DFT results

compound & symmetry & system & method & calculated band gap [eV] \\
\hline
Mg₂GeZnO₄ & Pmm2 & - & QSGW & 3.38 \\
ZnHgTe₂ & P4̄m2 & - & r²SCAN & 0.47 \\
Mg₂NiAu & Fm3̄m & constrained to the Mg₂NiCu lattice & HSE06 & 0.00 \\
InAl₂NP₂ & P3m1 & at a pressure of 8 GPa & PBE0 & 1.77 \\
Ca₂LaTaO₆ & C2/m & - & HSE06 & 4.66 \\
InGa₃P₄ & P3m1 & ε_biax = -3.6% in the (101̄0) plane & HSE06 & 1.23 \\
Cd₄STe₃ & P3m1 & - & HSE06 & 1.11 \\
Nb5Ni & Cmmm & +2% biaxial strain in the (001) plane, other dimensions held & r²SCAN & 0.00 \\
FrKBr₂ & R3̄m & constrained to the FrKCl₂ lattice & PBEsol & 4.15 \\
AlCoRhNi & Pmmm & - & HISS & 0.00 \\
Nb₃Ta₂Mo₄ & P3̄m1 & - & WC & 0.00 \\
AgTlTe & Pnma & - & B1WC & 1.29 \\